First-principles data

With DFT (r2SCAN), we obtain for Ba2LuSbO6 (Fm-3m) a highest phonon frequency of 757 cm-1, a mean phonon frequency of 294 cm-1, a Debye temperature of the mean phonon frequency of 564 K, a widest phonon gap of 110 cm-1, a zero point energy of 54.7 meV/atom and an isochoric specific heat at 298 K of 0.306 J/(g K). With DFT (r2SCAN), we obtain for kagome Fe3Sn2 (R-3m) a highest phonon frequency of 266 cm-1, a mean phonon frequency of 158 cm-1, a Debye temperature of the mean phonon frequency of 303 K, a widest phonon gap of 0 cm-1, a zero point energy of 29.4 meV/atom and an isochoric specific heat at 298 K of 0.292 J/(g K). Calculations on AlN (Fm-3m) with DFT (r2SCAN) yield a highest phonon frequency of 905 cm-1, a highest longitudinal phonon frequency at gamma of 905 cm-1, a mean phonon frequency of 500 cm-1, a Debye temperature of the mean phonon frequency of 960 K, a widest phonon gap of 0 cm-1 and a zero point energy of 93.0 meV/atom. Experiment gives AlN (hexagonal, P63mc) a zone-centre LO phonon of 912 cm⁻¹ (single crystal, E1, infrared spectroscopy). Experiment gives AlN (wurtzite, P63mc) a Debye temperature of 962 K (for T < 300 K). With r²SCAN+rVV10, we obtain for CsSmCdTe3 (Cmcm) a highest phonon frequency of 170 cm-1, a highest longitudinal phonon frequency at gamma of 170 cm-1, a mean phonon frequency of 88 cm-1, a Debye temperature of the mean phonon frequency of 169 K, a widest phonon gap of 0 cm-1 and a zero point energy of 16.4 meV/atom. With DFT (r2SCAN), we obtain for K2SnO3 (Pnma) a highest phonon frequency of 713 cm-1, a highest longitudinal phonon frequency at gamma of 713 cm-1, a mean phonon frequency of 266 cm-1, a Debye temperature of the mean phonon frequency of 511 K, a widest phonon gap of 63 cm-1 and a zero point energy of 49.5 meV/atom. Calculations on Li4(O2)9 (P21/c) with DFT (r2SCAN) (remark: may be too low, without LO-TO splitting) yield a highest phonon frequency of 1566 cm-1. Calculations on MgS (R3m) with DFT (r2SCAN) yield a highest phonon frequency of 434 cm-1, a highest longitudinal phonon frequency at gamma of 434 cm-1, a mean phonon frequency of 249 cm-1, a Debye temperature of the mean phonon frequency of 478 K, a widest phonon gap of 19 cm-1 and a zero point energy of 46.3 meV/atom. In the lab, MgS (NaCl type, Fm-3m) shows a zone-centre LO phonon of 430 cm⁻¹. Calculations on GaS (R-3m) with r²SCAN+rVV10 yield a highest phonon frequency of 379 cm-1, a mean phonon frequency of 222 cm-1, a Debye temperature of the mean phonon frequency of 426 K, a widest phonon gap of 53 cm-1, a zero point energy of 41.3 meV/atom and an isochoric specific heat at 298 K of 0.438 J/(g K). Experimentally, GaS (hexagonal, P63/mmc) has a Debye temperature of 215 K. Calculations on CaV2O4 (P21/c) with r²SCAN+U yield a highest phonon frequency of 689 cm-1, a highest longitudinal phonon frequency at gamma of 685 cm-1, a mean phonon frequency of 370 cm-1, a Debye temperature of the mean phonon frequency of 710 K, a widest phonon gap of 0 cm-1 and a zero point energy of 68.9 meV/atom. With r²SCAN+U, we obtain for Ni(NO3)3 (Ima2) (remark: may be too low, without LO-TO splitting) a highest phonon frequency of 1502 cm-1. Calculations on MgZnSnSe4 (I-4) with r²SCAN+rVV10 yield a highest phonon frequency of 316 cm-1, a highest longitudinal phonon frequency at gamma of 316 cm-1, a mean phonon frequency of 158 cm-1, a Debye temperature of the mean phonon frequency of 302 K, a widest phonon gap of 16 cm-1 and a zero point energy of 29.3 meV/atom. Calculations on NiPt5 (Cmmm) with DFT (r2SCAN) yield a highest phonon frequency of 212 cm-1, a mean phonon frequency of 128 cm-1, a Debye temperature of the mean phonon frequency of 245 K, a widest phonon gap of 0 cm-1, a zero point energy of 23.7 meV/atom and an isochoric specific heat at 298 K of 0.140 J/(g K).